Computed values

BaYCo2O5 (P4/mmm), ferromagnetic (001) planes stacked antiferromagnetically; r²SCAN; net moment: 0.00 μB/atom
TiAlO3 (R3m); PBEsol; net moment: 0.20 μB/atom
Mn6Ga2C (Fm-3m); optPBE-vdW; net moment: 1.31 μB/atom
Sc2FeVO6 (R3), biaxial ε_∥ = -2.4%, (0001) plane; vdW-DF-C09; net moment: 0.52 μB/atom
Ru4IrCoSi2 (P-4m2), on the lattice of Fe4IrCoSi2; LDA; net moment: 0.22 μB/atom
Ba4TiRuO8 (Cmmm), uniaxial strain ε = -1.5% along [010]; r²SCAN; net moment: 0.14 μB/atom
FePd6Ir (P4/mmm); PBEsol (remark: doubtful); net moment: 0.41 μB/atom
MgIr2CoC (P4/mmm); MS2; net moment: 0.32 μB/atom